Task: estimate the ωB97X-D3(BJ) result for gaseous LaCl2(NiPr2) (name: dichloro(diisopropylamido)lanthanum).
Answer: Hirshfeld charge of the lanthanum atom 0.78 e, Hirshfeld charge on each Cl atom -0.37 e and Hirshfeld group charge of the N(i-Pr)₂ ligand -0.04 e